Calculated properties

Calculations on Ta2Se in P4/nmm, No. 129 (uniaxial strain ∥ [100]: +0.8%) with r2SCAN+D3(BJ) yield a lowest optical phonon frequency at Γ (imaginary shown as negative) of 44.05 1/cm.
With PBEsol, we obtain for rock-salt CdS in Fm-3m (+1% uniaxial strain along [110]) a strain energy per atom of 0.566 meV per atom and a tension-positive uniaxial stress of 0.933 GPa.
Calculations on HfNbSi in Ima2, No. 46 with HSE06 yield a density of states within about 0.2 eV of the Fermi energy of 0.476 states/eV per atom.
With PBEsol, we obtain for CuPt-ordered GaAs0.5Sb0.5 (under biaxial strain of -1.5% in the (0001) plane) an atomic volume of 25.0 A^3/atom.